Calculated properties

## inverse spinel zinc orthostannate in P4122, wavelength: 193, thickness: 2000, diameter: 50, bias: 3, gap: HSE06, bands: semilocal
AMSET (on r²SCAN's bands) results
photodiode electron mobility μ_n: 238.0 cm2/V·s
mobility μ_p of holes in the photodiode material: 7.3 cm2/V·s

## Cu2SnSe2S in Cc
HSE06 results
formation energy from the elements: -0.4 eV/atom

## ordered Mg0.5Zn0.5SiAs2 in I-4
derived from AMSET without the carriers' screening of phonons (r²SCAN's bands fitted to HSE06's, with spin-orbit coupling), and from the phonons' Boltzmann equation (r²SCAN) results
maximum p-type thermoelectric figure of merit at 600 K (κ_L scaled from 300 K): 0.172

## Zn2Sn2Sb3P in C2
r2SCAN results
ion-clamped dielectric constant (r²SCAN): 16.37

## Y4Zr3O12 in P1
HSE06 results
computed smallest direct gap: 5.93 eV
ρ_calc: 5.45 g/cm³
energy relative to competing phases: 29 meV per atom

## TiCo4Al3 in R-3m
r2SCAN results
net transport spin polarization along the majority-spin direction: 0.00 %
ħω_p (minimum over directions): 3.17 eV
ħω_p (largest principal component): 3.58 eV
ρλ: 18.3 10⁻¹⁶ Ω m²
resistivity–mean free path product along the most favorable axis: 17.3 10⁻¹⁶ Ω m²
ρλ along the worst axis: 20.6 10⁻¹⁶ Ω m²

## LiMg3Pb2 in Pn-3m
r2SCAN results
phonon-limited resistivity at room temperature along the most conductive direction (r2SCAN): 35.71 μΩ-cm
ρ_max/ρ_min over crystal directions in r2SCAN: 1.00
phonon-limited resistivity at 77 K from the Ziman formula (r2SCAN): 5.95 μΩ-cm
phonon-limited temperature coefficient of resistivity α (300 K): 0.363 % per K
Drude mean free time of electrons at room temperature from the r2SCAN functional: 8.7 fs
unscreened plasma frequency ω_p from the r²SCAN functional: 3.96 eV

## HfTaC2 in R-3m
r2SCAN results
avg. imaginary dielectric constant from band-to-band transitions (800–2500 nm): 12.4
average 700–1350 nm optical absorption per particle volume for a small spherical nanoparticle in water: 11.1 μm² per μm³
average 400–700 nm optical absorption per particle volume for a small spherical nanoparticle in water: 17.3 μm² per μm³